DFT results

Ni2RuCuAl2 (P-4m2) by MACE-MPA-0 (machine-learned potential) => formation energy from the elements -0.01 eV/atom
TiHf2NbSi4 (Pmmm) by PBEsol => mean atomic volume 15.9 Å³ per atom